First-principles data

Formula; Symmetry; System; Method; Result
SnGeBi4Se8; Cm, no. 8; -; r²SCAN+D3(BJ); mean layer spacing 13.44 Å
CrCl3; -; sheet; HSEsol; calculated band gap 4.0 eV